DFT results

thorium niobium carbide (ThNbC<sub>2</sub>) in R-3m
functional: r²SCAN
shear modulus μ: 137 GPa
Young's modulus E: 336 GPa

TiMoTc2 in Fm-3m
functional: r²SCAN
shear modulus μ: 128 GPa
Young's modulus E: 331 GPa